DFT results

PBEsol run on TiAg2Zn [I4/mmm] finished: mean density of states in a window of roughly ±0.2 eV centred on E_F = 0.503 states/eV per atom, average Fermi velocity = 4.099 10⁵ m/s, G_VRH = 32.74 GPa, Young's modulus (Voigt–Reuss–Hill average) = 90.55 GPa, intraband plasma frequency ω_p (isotropic average) = 3.877 eV, directionally averaged resistivity–mean free path product = 14.78 10⁻¹⁶ Ω m²
r2SCAN+D4 run on Sr2SI2 [P-3m1, trigonal] finished: average volume per atom = 37.6 A^3/atom
r2SCAN+rVV10+SOC run on RbCu2VS4 [Ama2] finished: formation energy per atom = -1.03 eV per atom
DD-RSH-CAM run on Sr3MoO6 [C2/m, monoclinic] finished: calculated band gap = 4.78 eV
r2SCAN+D3(BJ)-ATM run on LuScV2O8 [I-4m2, tetragonal] finished: formation energy per atom = -3.21 eV per atom
PET-OMat-S (machine-learned potential) run on NbNiPd [I4mm, tetragonal] (remark: without LO-TO splitting) finished: ω_max(Γ) = 214 cm-1
LDA run on Sc2Pt2Ni2ZnIn [P-4m2] (remark: doubtful: it includes the strain energy of another functional's geometry) finished: formation energy per atom = -0.69 eV per atom
PBEsol run on NbVFe [Imma, orthorhombic], under biaxial strain of +1.2% in the (010) plane (remark: without LO-TO splitting) finished: ω_max(Γ) = 374 cm-1
SevenNet-l3i5 (machine-learned potential) run on Ga3AlSbAs3 [P3m1] finished: C44 = 22.84 GPa, ν (Hill average) = 0.293, calculated Vickers hardness (empirical relation) = 3.901 GPa, longitudinal sound velocity v_l (polycrystalline) = 4.288 km s⁻¹, transverse acoustic velocity v_T in polycrystalline form = 2.318 km s⁻¹, elastic Debye temperature θ_D = 262.9 K
PBEsol run on ZnBr3 [C2, monoclinic] finished: average volume per atom = 32.7 A^3/atom
MACE-MPA-0+D3(BJ) (machine-learned potential) run on Ag2HgSnS2TeSe [Cm] finished: K_0 = 37 GPa
PBEsol run on VIr [P21/m, monoclinic], in the unit cell of NbIr (remark: doubtful) finished: electrical resistivity at 300 K = 91.5 uOhm cm